formula & space group & system & method & result \\
\hline
LaDyNi3P3O & P4/nmm & - & r2SCAN meta-GGA & ΔE_f -1.5 eV per atom \\
Ca9Sn3N2 & P-3m1 & (01-11) surface & r2SCAN meta-GGA & work function Φ 3.0 eV \\
tetragonal W2CuAl5 & P-4m2, no. 115 & - & r²SCAN, with independent particles & k_film(365 nm) 2.82; film n at 365 nm 4.12 \\
cubic NaAu & Fm-3m, no. 225 & - & r²SCANh & calculated minimum direct band gap 2.28 eV; calculated band-gap energy (incl. SOC) 1.52 eV; theoretical density 7.00 g/cm³; decomposition energy (negative if stable) 206 meV/atom \\